| Compound | Symmetry | Functional | Result |
|---|---|---|---|
| Ni3Pt | Pmmm, no. 47 | r2SCAN | mass density 12.93 g/cm³; E_hull (compound itself excluded from the hull) 34 meV/atom; cohesive energy 4.97 eV per atom; density of states at the Fermi level 1.22 per eV per atom |
| Rb5YO4 | Pbca | r2SCAN | mass density 3.88 g/cm³; E_hull (compound itself excluded from the hull) 12 meV/atom; cohesive energy 3.73 eV per atom |
| Ti4Mo2Si5 | Ibam, no. 72 | r2SCAN | mass density 5.45 g/cm³; E_hull (compound itself excluded from the hull) 2 meV/atom; cohesive energy 5.57 eV per atom; density of states at the Fermi level 0.38 per eV per atom |
| Y15WAu16 | Fm-3m | r2SCAN | mass density 10.70 g/cm³; E_hull (compound itself excluded from the hull) 141 meV/atom; cohesive energy 4.68 eV per atom; density of states at the Fermi level 0.45 per eV per atom |